Calculated properties

SrCoNpO$_5$ in C2/c, #15; r²SCAN+U; enthalpy of formation: -2.68 eV/atom
PdZnIn in Cmcm, #63; r²SCAN; enthalpy of formation: -0.45 eV/atom
Ag$_3$Pb$_2$PaSe$_6$ in C2/m, #12; r²SCAN+rVV10; enthalpy of formation: -0.71 eV/atom
Y$_2$Fe$_3$Al in P6$_3$/mmc, #194; r²SCAN; enthalpy of formation: -0.12 eV/atom
Sr4PtAu in P4/mmm; r²SCAN; enthalpy of formation: -0.62 eV/atom
LiBr3 in R-3m; r²SCAN+rVV10; enthalpy of formation: -0.83 eV/atom
PdNb4S8 in P63/mmc; r²SCAN; enthalpy of formation: -1.17 eV/atom
Ca2PdZn5 in Cmcm; r²SCAN; enthalpy of formation: -0.36 eV/atom
Ba$_6$Po$_5$Se in C2/m, #12; r²SCAN+rVV10; enthalpy of formation: -1.94 eV/atom
Ca$_2$MgRh$_4$Ge$_3$ in P$\bar{4}$m2, #115; r²SCAN; enthalpy of formation: -0.77 eV/atom
Sc$_2$Hf in C2/m, #12; r²SCAN; enthalpy of formation: 0.02 eV/atom
HgCdNiF$_6$ in P$\bar{3}$1c, #163; r²SCAN+U; enthalpy of formation: -2.10 eV/atom